First-principles data

Formula & Space group & Case & Theory & Remark & Result \\
\hline
WMoO6 & Pmma & Pmma order with 33% unlike pairs & GGA-PBEsol & doubtful & D(E) averaged from about 0.4 eV below to about 0.4 eV above E$_F$ 0.050 states/eV per atom \\
WTiRu2O8 & P2/m & +1.5% uniaxial strain along [001] & r²SCAN & - & D(E) averaged from about 0.4 eV below to about 0.4 eV above E$_F$ 0.510 states/eV per atom; strain-induced change in total energy 0.801 meV per atom; uniaxial stress σ (positive in tension) 1.974 GPa \\